BiCuSCl₂ (Cmcm) (-3% uniaxial strain along [010]) was studied in DFT-PBE, where its lowest optical phonon frequency at Γ (imaginary shown as negative) equals -36.91 cm⁻¹.
Within GFN1-xTB (tight binding), Al3P2As (Imm2) is found to have a lowest optical phonon frequency at Γ (imaginary shown as negative) of 87.83 cm⁻¹.
Within DFT-PBEsol, AlIrRuTi (P4mm) is found to have a lowest optical phonon frequency at Γ (imaginary shown as negative) of 144.8 cm⁻¹.
ε-indium(II) selenide (P-6m2) (-1.6% biaxial strain in the (0001) plane) was studied in PBE+D3(BJ), where its lowest optical phonon frequency at Γ (imaginary shown as negative) equals 17.23 cm⁻¹.
SnSi₉ (I-4) was studied in DFT-r2SCAN, where its lowest optical phonon frequency at Γ (imaginary shown as negative) equals 131.3 cm⁻¹.
L12 PtNi3 (Pm-3m) (at 8 GPa) was studied in DFT-PBE, where its lowest optical phonon frequency at Γ (imaginary shown as negative) equals 161.2 cm⁻¹.
Within SevenNet-0 (machine-learned potential), MoPAs (Cm) is found to have a lowest optical phonon frequency at Γ (imaginary shown as negative) of 91.63 cm⁻¹.
Within DFT-PBEsol, B1 lutetium(III) nitride (+0.8% biaxial strain in the (001) plane) is found to have a lowest optical phonon frequency at Γ (imaginary shown as negative) of 189.0 cm⁻¹.
Au2Nb3S6Te (P-62m) was studied in PET-OMAD-S (machine-learned potential), where its lowest optical phonon frequency at Γ (imaginary shown as negative) equals -32.40 cm⁻¹.
theta-tantalum(III) nitride (P-6m2) was studied in SevenNet-l3i5 (machine-learned potential), where its lowest optical phonon frequency at Γ (imaginary shown as negative) equals 388.1 cm⁻¹.
cesium titanium(IV) chloride (Cs₂TiCl₆) (Fm-3m) (at 6 GPa) was studied in PW91, where its lowest optical phonon frequency at Γ (imaginary shown as negative) equals -115.2 cm⁻¹.
Within PET-MAD-S 1.6 (machine-learned potential), HfZr6CN6 (Cm) is found to have a lowest optical phonon frequency at Γ (imaginary shown as negative) of 124.7 cm⁻¹.
Within EAM (force field), CuNi₂Co (R3m) is found to have a lowest optical phonon frequency at Γ (imaginary shown as negative) of 94.89 cm⁻¹.
Sr₃SiSe (P3m1) was studied in DFT-PBE, where its lowest optical phonon frequency at Γ (imaginary shown as negative) equals 40.67 cm⁻¹.
Within PET-MAD-S 1.6 (machine-learned potential), SnSi₃C₄ (P-43m) (-1% uniaxial strain along [111]) is found to have a lowest optical phonon frequency at Γ (imaginary shown as negative) of 232.2 cm⁻¹.
rock-salt yttrium(III) nitride (Fm-3m) (+1.6% uniaxial strain along [110], other dimensions held) was studied in PET-OMat-S+D3(BJ) (machine-learned potential), where its lowest optical phonon frequency at Γ (imaginary shown as negative) equals 156.7 cm⁻¹.
Within DFT-PBE, L12 PtFe₃ (Pm-3m) (at 6 GPa) is found to have a lowest optical phonon frequency at Γ (imaginary shown as negative) of 138.2 cm⁻¹.
Within DFT (LDA), LiAuF6 (R-3) (+1.6% biaxial strain in the (0001) plane, other dimensions held) is found to have a lowest optical phonon frequency at Γ (imaginary shown as negative) of 163.9 cm⁻¹.
Within PET-OMat-S (machine-learned potential), LaVO2S (P4/mmm) is found to have a lowest optical phonon frequency at Γ (imaginary shown as negative) of -190.1 cm⁻¹.
wurtzite BeO (P63mc) (+1.6% biaxial strain in the (10-10) plane) was studied in DFT-PBEsol, where its lowest optical phonon frequency at Γ (imaginary shown as negative) equals 317.1 cm⁻¹.
Ti₇HfN₈ (P2/m) was studied in GFN1-xTB (tight binding), where its lowest optical phonon frequency at Γ (imaginary shown as negative) equals 97.70 cm⁻¹.
FeTeSe (Pmn2₁) (-1.5% uniaxial strain along [010]) was studied in PET-OMat-S (machine-learned potential), where its lowest optical phonon frequency at Γ (imaginary shown as negative) equals 115.3 cm⁻¹.
Within DFT-PBE, HgMg₂SeTe₂ (I-4m2) (+3.6% biaxial strain in the (001) plane) is found to have a lowest optical phonon frequency at Γ (imaginary shown as negative) of 26.98 cm⁻¹.
Within DFT-r2SCAN, ScMgKN₂ (P-4m2) (+2.4% uniaxial strain along [001]) is found to have a lowest optical phonon frequency at Γ (imaginary shown as negative) of 50.10 cm⁻¹.
Cd5HgSe2Te4 (P3m1) was studied in PET-MAD-S 1.6 (machine-learned potential), where its lowest optical phonon frequency at Γ (imaginary shown as negative) equals 10.68 cm⁻¹.
Within SevenNet-0+D3(BJ) (machine-learned potential), Zn₄Se₃Te (P3m1) is found to have a lowest optical phonon frequency at Γ (imaginary shown as negative) of 33.96 cm⁻¹.
titanium orthosilicate (TiSiO₄) (C2) was studied in DFT-PBEsol, where its lowest optical phonon frequency at Γ (imaginary shown as negative) equals -37.72 cm⁻¹.
ReNiSr₂O₆ (Fm-3m) was studied in SevenNet-l3i5 (machine-learned potential), where its lowest optical phonon frequency at Γ (imaginary shown as negative) equals -117.0 cm⁻¹.
Within SevenNet-l3i5 (machine-learned potential), Ta3Co3Ge2Si (P-6) is found to have a lowest optical phonon frequency at Γ (imaginary shown as negative) of 73.31 cm⁻¹.
Within PET-OMat-S (machine-learned potential), indium mononitride (InN) (F-43m) (+2% uniaxial strain along [111], other dimensions held) is found to have a lowest optical phonon frequency at Γ (imaginary shown as negative) of 415.7 cm⁻¹.
Within PBE+D3(BJ), SnCdS2 (Cm) (on the lattice of SnZnS2) is found to have a lowest optical phonon frequency at Γ (imaginary shown as negative) of 38.31 cm⁻¹.
Within DFT (LDA), ZnPbS₂ (P-6m2) is found to have a lowest optical phonon frequency at Γ (imaginary shown as negative) of -43.33 cm⁻¹.